At the DD-RSH-CAM level, Ir_B in Al7BN8 in Cm (an ordered alloy) shows a nearest-neighbour distance dNN of Ir (neighbour: N), charge -1 of 2.15 Å, an off-center displacement of Ir (charge state -1) of 0.07 Å, a nearest-neighbour distance dNN of Ir (neighbour: N), charge -2 of 2.16 Å, an off-center displacement of Ir (charge state -2) of 0.33 Å, a nearest-neighbour distance dNN of Ir (neighbour: N), charge -3 of 2.20 Å and an off-center displacement of Ir (charge state -3) of 0.53 Å.